* a-SiO<sub>2</sub>/a-HfO<sub>2</sub> interface with VO_x interlayer: DFT-r2SCAN (remark: a learned potential made the glass) energy per cation with respect to the bulk crystalline oxide -0.210 eV